Computed values

Formula	Space group	Theory	Result
Rb2BaPuO5	Immm	r2SCAN shifted to the HSE06 gap	refractive index at long wavelengths 1.89; electronic permittivity 3.56; refractive index at 589 nm 1.93; birefringence at long wavelengths 0.065; birefringence at 589 nm 0.065; Abbe number 26
CrSbSe	P213	r2SCAN shifted to the HSE06 gap	refractive index at long wavelengths 3.90; electronic permittivity 15.2; refractive index at 589 nm 4.88; onset of direct absorption at 1 per μm 1.42 eV; theoretical onset above band gap 0.46 eV; onset of direct absorption at 10 per μm 1.76 eV
CsRbCuF4	Cmcm	r2SCAN shifted to the HSE06 gap	refractive index at long wavelengths 1.53; electronic permittivity 2.34; refractive index at 589 nm 1.55; birefringence at long wavelengths 0.044; birefringence at 589 nm 0.066; Abbe number 34
PaHS2	R3m	r2SCAN+rVV10 shifted to the HSE06 gap	refractive index at long wavelengths 2.81; electronic permittivity 7.90; refractive index at 589 nm 3.15; birefringence at long wavelengths 0.352; birefringence at 589 nm 0.488; onset of direct absorption at 1 per μm 2.68 eV